First-principles data

| Formula | Functional | Magnetic moment [μB per atom] |
|---|---|---|
| CsCl-type LuPd | r2SCAN+rVV10 | 0.00 |